Q: What does r²SCAN give for monoclinic BaYBS4 [#12]?
A: The average electron effective mass is 0.68 m_0.

Task: estimate the WC result for MgLaAgP2 [P3m1].
Answer: average electron effective mass 0.52 m_0

Q: What does r²SCAN give for trigonal Cs3YNb2O8 [#164]?
A: The average electron effective mass is 0.95 m_0.

Task: estimate the SCAN result for rhombohedral Na4ZnAsP [#160].
Answer: average electron effective mass 0.21 m_0